When a neutral Si atom on Ge's site in clean (111) surface of germanium in its 2×2 adatom reconstruction (cell cross-section 1.66 nm² parallel to the surface) is calculated with r²SCAN+rVV10, the mean length of the Si atom's bonds to the host (in an adatom's place) is 2.52 Å, the mean length of the Si atom's bonds to the host (in the top atomic layer (a site that bears an adatom)) is 2.48 Å, the mean length of the Si atom's bonds to the host (in the top atomic layer (a threefold site)) is 2.42 Å, the mean length of the Si atom's bonds to the host (in the second atomic layer) is 2.44 Å, the mean length of the Si atom's bonds to the host (in the third atomic layer) is 2.38 Å and the mean length of the Si atom's bonds to the host (in the sixth atomic layer) is 2.40 Å.